crystal	case	method	remark	Fermi level above the amorphous Hf<sub>0.5</sub>Zr<sub>0.5</sub>O<sub>2</sub> VBM at which charge states +1 and 0 have equal formation energy [eV]
oxygen vacancy (V_O) close to the interface between amorphous Hf<sub>0.5</sub>Zr<sub>0.5</sub>O<sub>2</sub> and amorphous SiO<sub>2</sub>	within a-Hf<sub>0.5</sub>Zr<sub>0.5</sub>O<sub>2</sub>, 5.6 Å beyond interface 1, first shell of 3 Zr	HISS	one site in one model; the same calculation in HSE06 missed its lab check	4.97